We ran harmonic transition-state theory on r²SCAN+rVV10//rev-vdW-DF2 on the decomposition of surface-bound HCHO to surface-bound HCO and H on Ru(0001) with 5.9 coadsorbed C₂H₅ per nm² (lateral cell area: 1.02 nm²) (remark: the same calculation in rev-vdW-DF2 missed its lab check on clean surfaces' barriers; the layer rearranges into a higher form than its reference, and a lower one may exist; an adsorbed state may be short-lived) and found that its log10 of the backward rate constant in s⁻¹ (300 °C, per site at unit coverages) is 7.6.

We ran harmonic transition-state theory on rev-vdW-DF2 on N₂H₄* → NH₂NH* + H* on Ir(211) already carrying 12.8 × 10¹⁴ F adatoms/cm² (lateral cell area: 1.09 nm²) (remark: this method missed its lab check on clean surfaces' barriers) and found that its log10 of the backward rate constant in s⁻¹ (300 °C, per site at unit coverages) is 6.1.

When Al(N(CH₃)₂)(Cp)(ads) → Al(N(CH₃)₂)(ads) + Cp(ads) on NiAl(100) (Al termination) is calculated with harmonic transition-state theory on optB88-vdW//rev-vdW-DF2 (remark: the same calculation in rev-vdW-DF2 missed its lab check on barriers; the saddle is mainly another motion than the bond's breaking), the log10 of the backward rate constant in s⁻¹ (300 °C, per site at unit coverages) is 1.0.

We ran harmonic transition-state theory on optB88-vdW//rev-vdW-DF2 on the decomposition of surface-bound N₂O to surface-bound N₂ and O on Mo(110) with 2.7 coadsorbed CH₂CHCH₂ per nm² (lateral cell area: 1.12 nm²) (remark: the same calculation in rev-vdW-DF2 missed its lab check on clean surfaces' barriers) and found that its log10 of the backward rate constant in s⁻¹ (300 °C, per site at unit coverages) is -14.1 and its log10 of the reaction probability per collision from the gas (300 °C, if the layer doesn't block it) is 0.0.

When the reaction Rh(MeCp)* + H* → Rh* + MeCpH* on Rh(100) (MeCpH: 1-methylcyclopentadiene) is calculated with harmonic transition-state theory on r²SCAN+rVV10//rev-vdW-DF2 (remark: the same calculation in rev-vdW-DF2 missed its lab check on barriers; the saddle is only one stage's, and another may be higher; the barrier may be far too high, as the path may not begin at the reactant's lowest pose; DFT didn't follow the whole path), the log10 of the backward rate constant in s⁻¹ (300 °C, per site at unit coverages) is 6.5.